Simulation summary

tetragonal (P42/nmc) ZrO2 with Er on 6.25% of the cation sites and compensating vacancies on 1.56% of the O sites (clamped to the polar phase's (001) plane at +2% biaxial strain, in its own lowest orientation, one quasi-random Zr30Er2O63 cell) was studied in GGA-PBEsol (remark: the same calculation in r2SCAN+rVV10 missed its lab check; the tetragonal cell is distorted, and is tetragonal only on average), where its film energy relative to the polar orthorhombic phase (Pca2_1) film equals 5.4 meV per formula unit.